Calculations on the (001) face of TaW2 [Fmmm, no. 69] (6.8 Å film) with rev-vdW-DF2 yield an electronic density of states near the Fermi level (within about 0.2 eV) of 0.941 states/eV per atom.

Calculations on a slab model of the (001) surface of CoPd (about 9 Å thick ({311} on the underlying cubic axes)) with LDA yield an electronic density of states near the Fermi level (within about 0.2 eV) of 1.351 states/eV per atom, an electron spin polarization in an energy window around E_F of -77.83 % and a maximum site-projected spin moment of 1.902 μ_B.